First-principles data

formula	symmetry	theory	net moment [μB per atom]
Cs2RbCaCl5	P4/mmm	r²SCAN+rVV10	0.0